compound  symmetry  method  result
BaAuF$_{5}$  Cmme  DFT-r2SCAN  density 6.03 g/cm³; formation energy with respect to competing phases 89 meV/atom; cohesive energy 3.87 eV per atom
beryllium arsenide  P4$_{2}$/nmc  DFT-r2SCAN  density 3.96 g/cm³; cohesive energy 3.60 eV per atom